Simulation summary

When substitutional S on Si sites at the MoSi2(110)/TaN(0001) interface (tetragonal MoSi2, N-terminated WC-type TaN) (one solute atom per 0.71 nm², matched at 4:9 surface cells, rotated by 0.1°, TaN strained by 2.8% and 2.5%) is calculated with DFT (r2SCAN) (remark: not checked against measurements; an idealized interface, with no sites tried inside the TaN; the fracture surfaces are metastable), the free surface segregation energy, bulk MoSi2 substitutional site → MoSi2 fracture surface (negative when surface-bound) is -4.57 eV.

We ran r2SCAN-D4//ωB97X-D3(BJ) on the gas-phase dissociative ionization e⁻ + SiI(OMe)3 → SiI(OMe)2⁺ + OCH3 + 2 e⁻ (remark: not checked against measurements) and found that its thermochemical onset at 0 K is 11.40 eV.